Simulation summary

* orthorhombic YWO₄ (space group Cmmm, No. 65): r²SCAN electronic DOS in a window of about ±0.2 eV centered on the Fermi energy 0.404 states/eV per atom
* tetragonal MgSc₂Pd₃ (space group P4/mmm, No. 123): GGA-PBEsol lowest optical phonon frequency at Γ (imaginary shown as negative) 84.31 cm^-1
* tetragonal MgTiIrPt (space group I4̄m2, No. 119), (100) surface plane, 6.2 Å thin film: r²SCAN E_surf 2.08 J/m^2
* trigonal Mg₂Ga (space group P31m, No. 157): rVV10 electronic DOS in a window of about ±0.4 eV centered on the Fermi energy 0.350 states/eV per atom
* orthorhombic AgSbSe (space group Pnma, No. 62): LC-ωPBE median ħω of optical transitions 8.509 eV
* tetragonal Ta₂WRu₉ (space group P4/mmm, No. 123), neutral Ta-on-W antisite, periodic cell with 48 atoms: r²SCAN+SOC electronic DOS in a window of about ±0.4 eV centered on the Fermi energy 1.020 states/eV per atom
* orthorhombic BaO₆Cl₂ (space group Fdd2, No. 43), substitutional N impurity at the O site (site 2 of 3), substituted fraction x = 1/24: GGA-PBEsol substitutional energy 4.38 eV
* monoclinic Au₃Sb₂ (space group P2₁/c, No. 14), neutral interstitial Sb, 30-atom cell, Sb-rich growth conditions: r²SCAN (remark: doubtful: it includes the strain energy of another functional's geometry) formation energy E_f 1.87 eV
* Sc3Ga3Al2N8 (space group P-4), neutral N vacancy (next to 1 Al, 2 Ga and 1 Sc), 32-atom cell, from the pure elements: HSE (remark: doubtful: it includes the strain energy of another functional's geometry) formation energy E_f 3.99 eV
* hexagonal Mn₄GaC₂As (space group P6̄m2, No. 187), (112̄0) surface plane, 4.4 Å thin film: HSE (remark: doubtful: it includes the strain energy of another functional's geometry) E_surf 1.32 J/m^2
* monoclinic InSbTe₂ (space group P2₁/m, No. 11): rVV10 (remark: without LO-TO splitting) top zone-centre optical mode 131 cm^-1
* NiTaO4 (space group I41md), (110) surface, 11.6 Å film: SOGGA CBM depth below vacuum 6.90 eV
* MnSeTe (space group P3m1): SCAN+rVV10 net magnetic moment μ 1.02 μB per atom
* monoclinic ordered Cd₀.₇₅Hg₀.₂₅SnTe₂ (space group C2/m, No. 12), substitutional Pb impurity at the Sn site (site 1 of 2), substituted fraction x = 1/8: PET-OMAD-S (machine-learned potential) substitutional energy -0.05 eV
* HgZn4SeTe4 (space group Cm), (010) surface, 6.4 Å film: GGA-PBEsol CBM depth below vacuum 3.70 eV
* VTaC2 (space group P4mm), neutral V-on-Ta antisite (site 2 of 3), 48-atom cell: vdW-DF3-opt1 electronic DOS in a window of about ±0.4 eV centered on the Fermi energy 0.466 states/eV per atom